DFT results

1. zinc-blende BP, As-for-P substitution, charge-neutral: r2SCAN As self-force constant (same in all directions) 22.6 eV/Å²
2. zinc-blende InP, As-for-P substitution, charge-neutral: HSE06 As self-force constant (same in all directions) 10.7 eV/Å²
3. BN [F-43m], interstitial As, charge -1: PBEsol (remark: from a small supercell, whose images affect the defect strongly) minimum principal value of the onsite force-constant tensor Φ<sub>ii</sub> of the arsenic atom 36.9 eV/Å², As self-force constant in the principal direction of intermediate stiffness 47.6 eV/Å², on-site spring constant k<sub>max</sub> of arsenic in the direction of greatest stiffness 50.4 eV/Å²
4. C [Fd-3m], interstitial As, charge state +1, 2 unpaired electrons: HSE06 (remark: from a small supercell, whose images affect the defect strongly) minimum principal value of the onsite force-constant tensor Φ<sub>ii</sub> of the arsenic atom 46.5 eV/Å², As self-force constant in the principal direction of intermediate stiffness 57.1 eV/Å², on-site spring constant k<sub>max</sub> of arsenic in the direction of greatest stiffness 63.4 eV/Å²
5. rutile SnO<sub>2</sub> [P4<sub>2</sub>/mnm], As-for-Sn substitution, charge state +1: r2SCAN minimum principal value of the onsite force-constant tensor Φ<sub>ii</sub> of the arsenic atom 22.7 eV/Å², As self-force constant in the principal direction of intermediate stiffness 24.7 eV/Å², on-site spring constant k<sub>max</sub> of arsenic in the direction of greatest stiffness 32.8 eV/Å²
6. periclase (MgO), As-for-O substitution, charge state -1: PBEsol As self-force constant (same in all directions) 24.2 eV/Å²
7. beta-Si3N4 [P63/m], As on Si's site, charge -1, As relaxed off the site, like an interstitial beside a vacancy: HSE06 (remark: its small supercell probably lowers the symmetry) minimum principal value of the onsite force-constant tensor Φ<sub>ii</sub> of the arsenic atom 17.9 eV/Å², As self-force constant in the principal direction of intermediate stiffness 21.7 eV/Å², on-site spring constant k<sub>max</sub> of arsenic in the direction of greatest stiffness 31.1 eV/Å²
8. ZnInGaO<sub>4</sub> [R3m], As-for-Ga substitution, ordered structure, neutral charge state: r2SCAN (remark: rough, as an atom is too loosely held to be harmonic) minimum principal value of the onsite force-constant tensor Φ<sub>ii</sub> of the arsenic atom 11.8 eV/Å², As self-force constant in the principal direction of intermediate stiffness 14.5 eV/Å², on-site spring constant k<sub>max</sub> of arsenic in the direction of greatest stiffness 17.1 eV/Å²